Simulation summary

monoclinic ordered KMg$_2$BiTe$_{0.5}$Se$_{0.5}$ [P2$_1$] was studied in hybrid DFT (HSE06), where its theoretical least direct gap equals 1.82 eV.

tetragonal VOF$_3$ [I4$_1$/a] (temperature: 300) was studied in Boltzmann equation in PET-MAD, on a structure that the potential relaxed and DFT didn't, where its mean width of the phonons, as a share of their frequency, at 300 K by the Boltzmann equation in a learned potential equals 28.70 %.

tetragonal NiFe$_2$TaTi$_2$As$_3$ [I$\bar{4}$m2] was studied in hybrid DFT (HSE06), where its theoretical least direct gap equals 1.78 eV.

Pt2S3 [R-3m] was studied in r2SCAN+rVV10, from the optical spectrum, where its plasma energy of the free electrons equals 2.74 eV.

The (10-10) surface of ScZr3Te4 [P-3m1] was studied in r2SCAN+rVV10, where its work function equals 3.73 eV.

pyrite-type PtP$_2$ was studied in Boltzmann transport at a constant relaxation time (r2SCAN's bands fitted to HSE06's, with spin-orbit coupling), where its conductivity mass with 10²¹ holes per cm³ at 600 K equals 0.31 mₑ, its Seebeck coefficient with 10²¹ holes per cm³ at 600 K from the bands alone equals 79 μV/K, its ratio of the best axis's peak power factor with electrons at 600 K to the worst axis's at that doping equals 1.0, its ratio of the best axis's peak power factor with holes at 600 K to the worst axis's at that doping equals 1.0, its complexity factor with 10²¹ electrons per cm³ at 600 K equals 4.8 and its complexity factor with 10²¹ holes per cm³ at 600 K equals 9.3.

ZnNiGe2O6 [R3] was studied in r2SCAN+U, where its density equals 6.22 g/cm³ and its energy above competing phases equals 40 meV/atom.

Within DFT (r2SCAN), zinc-blende GaAs [F-43m] is found to have a largest coupling of a longitudinal thickness vibration of 0.4 %, a largest longitudinal piezoelectric strain coefficient of 2.3 pC/N, a largest longitudinal piezoelectric stress coefficient of 0.28 C/m², a largest transverse coefficient e31,f of a clamped film of 0.24 C/m², a largest longitudinal piezoelectric voltage coefficient of 19.0 mV m/N and a largest harvesting figure e31,f²/ε of 0.5 GPa.